DFT results

compound	space group	method	Hill shear modulus [GPa]	Hill-averaged Young's modulus [GPa]	elastic constant C11 [GPa]	elastic constant C12 [GPa]	elastic constant C44 [GPa]
WSBr	F-43m	GGA-PBE	35.47	88.37	94.05	39.81	42.45